Simulation summary

AlB4P3As2 (R3m), Ge substituting for P (site 1 of 3), 1 in 12
functional: DFT-HSE06
remark: doubtful: it includes the strain energy of another functional's geometry
substitution energy E_sub: 1.76 eV

ordered Sr0.5Ca0.5MgCoGa2 (P4/mmm)
functional: DFT-r2SCAN
magnetic moment: 0.22 μB/atom

CaAlGeO4F (C2/c)
functional: SevenNet-l3i5 (machine-learned potential)
G_Hill: 59.82 GPa
VRH Young's modulus: 151.3 GPa
max. Γ phonon freq. (computed cell): 815.9 cm⁻¹
isotropic Poisson ratio (VRH): 0.265
longitudinal wave velocity of the polycrystalline aggregate: 6.920 km/s
transverse acoustic velocity v_T in polycrystalline form: 3.916 km/s

NaF3 (R-3m), (11-20) surface, 5.6 Å film
functional: HLE17
EA: 7.67 eV

Sc4RuRh2Sn (R-3m)
functional: r2SCAN+SOC
near-Fermi-level density of states (DOS, window half-width ≈ 0.4 eV): 0.462 states/eV per atom

Cd4MnS4Se (I-4), P substituting for S, 25% P
functional: DFT-PBEsol
theoretical occupied-unoccupied gap: 0.000 eV
theoretical largest spacing between adjacent energy levels near the Fermi level: 0.364 eV

GdPt2In, slab cut parallel to the (10-10) plane, ~8 Å thick
functional: DFT-r2SCAN
electron work function: 3.83 eV

InB4N4P (R3m), As substituting for P, 14.3% As
functional: DFT-PBEsol
near-Fermi-level density of states (DOS, window half-width ≈ 0.4 eV): 0.158 states/eV per atom

wurtzite ZnTe (P63mc), Hf substituting for Zn, 1 in 18
functional: r2SCAN+D3(BJ)
net μ_spin per cell: 2 μ_B
largest atomic spin magnetic moment: 1.007 μ_B

Ba3In4Ge2 (C2/m)
functional: optB88-vdW
near-Fermi-level density of states (DOS, window half-width ≈ 0.4 eV): 0.325 states/eV per atom

ordered In0.375Ga0.125Al0.5N (P-4), neutral N vacancy (V_N) (next to 2 Al, 1 Ga and 1 In), supercell size: 32 atoms, reference: pure elements
functional: BEEF-vdW
remark: doubtful: it includes the strain energy of another functional's geometry
formation energy: 3.47 eV

ordered W0.5Mo1.5CuAl5 (Cmmm), neutral Al-on-Mo antisite (Al_Mo) (next to 12 Al), 32 atoms per supercell
functional: vdW-DF3-opt2
near-Fermi-level density of states (DOS, window half-width ≈ 0.4 eV): 0.288 states/eV per atom